{"formula": "MnFe2ZnN", "sg": "#123", "case": "neutral manganese-on-zinc antisite (Mn_Zn), 30-atom host supercell", "xc": "vdW-DF2", "density of states within about 0.4 eV of the Fermi level [states/eV per atom]": 1.116, "spin polarisation near the Fermi level [%]": -12.44, "net spin moment of the cell [μB]": 33.46, "largest spin moment on one atom [μB]": 3.555}
{"formula": "Y5Sc4In4", "sg": "#87", "xc": "r2SCAN+D3(BJ)", "volume [Å³/atom]": 27}